At the DD-PBE0 on HSE06 geometries level, a defect pair of an O interstitial and a Ge dopant on an Y site in bixbyite yttria (charge +2, spin 1/2, on the Y site with 6 O at a mean 2.28 Å, about C1 symmetry, nucleus: Y with 6 O at 2.20 to 2.46 Å, 2.35 Å from the atom with the most spin) (remark: the isotropic part lacks core polarization) shows a ⁸⁹Y isotropic hyperfine coupling constant of 5.05 MHz and an axial component b of the ⁸⁹Y hyperfine tensor (where A∥ = a + 2b) of 0.21 MHz.
According to r2SCAN, an O vacancy near the interface of a Hf0.5Zr0.5O2 and SiO2 bilayer on Si(001), Hf0.5Zr0.5O2 outermost (0.2 Å into the Si from interface 4, the lower (001) face of Si against SiO2, at a site bonded to 2 Si) (remark: one site in one model; the same calculation in HSE06 missed its lab check) has a defect effective U parameter centered on charge state -1 of -1.23 eV.